Calculated properties

Formula  Space group  System  Theory  Density of states within about 0.4 eV of the Fermi level [states/eV per atom]
Sr3Ta2O7  I4/mmm, #139  niobium at the tantalum position (Nb_Ta), sublattice concentration 1/4  r2SCAN  0.227